## Pd2NiCo (P2/m)
SevenNet-0 (machine-learned potential) results
E_mix (ref. CoPd and NiPd, both R-3m): 11.12 meV/atom